## gaseous SeCl(NiPr2)
PBE0-D3(BJ) results
Se-Cl distance (centre to ligand): 2.248 Å
Se-N distance (centre to ligand): 1.762 Å
intrinsic atomic orbital charge on the central Se: 0.41 e
Bader charge on the central Se: 0.70 e

## gaseous SeCl(NMe2)⁻, doublet, in loosely held pieces, anion of: chloro(dimethylamido)selenium
ωB97X-D3(BJ) results
Se-Cl distance: 5.755 Å
Se-N distance: 1.777 Å

## gaseous SeClBr
PBE0-D3(BJ) results
Se-Cl distance (centre to ligand): 2.148 Å
Se-Br distance (centre to ligand): 2.297 Å
intrinsic atomic orbital charge on the central Se: 0.30 e
Bader charge on the central Se: 0.51 e